{"compound": "vacancy-ordered double perovskite Cl6Rb2W", "system": "neutral rubidium vacancy (VRb), 36-atom cell, from the pure elements", "method": "r²SCAN", "formation enthalpy [eV]": 3.08}